Simulation summary

The initial uptake of SiH3Cl with no inhibitor on bare Si0.5Ge0.5(100), with buckled dimers (p(2×2)) versus amorphous SiO2 with 4.1 OH per nm² (precursor partial pressure 10 Pa) was studied in transition-state theory on r2SCAN+rVV10 (no better than guessing on published processes) (remark: this method missed its lab check on sticking probabilities; first steps on ideal surfaces, not a film's selectivity; one patch of a glass that a learned potential made; the limits are for a further step that takes 1 s or no time; the slab has a lower form; this approach missed its lab check on selectivity; uptake on bare SiGe may be too low), where its lower bound on log10 of the ratio of the uptake rate on bare SiGe to that on SiO₂ at 400 °C equals 5.0, its lower bound on log10 of the ratio of the uptake rate on bare SiGe to that on SiO₂ at 500 °C equals 3.1, its lower bound on log10 of the ratio of the uptake rate on bare SiGe to that on SiO₂ at 600 °C equals 1.4, its upper bound on log10 of the uptake rate ratio of bare SiGe to SiO₂ at 400 °C equals 7.8, its upper bound on log10 of the uptake rate ratio of bare SiGe to SiO₂ at 500 °C equals 7.2 and its upper bound on log10 of the uptake rate ratio of bare SiGe to SiO₂ at 600 °C equals 6.8.